Calculated properties

V<sub>3</sub>Ru<sub>5</sub> (100) surface (No. 55), film 7.8 angstroms in thickness / r2SCAN / mean nearest-neighbour (NN) spacing: 2.413 Å / distance between the top and bottom atomic planes of the slab: 6.687 Å / shortest nearest-neighbor distance: 2.279 Å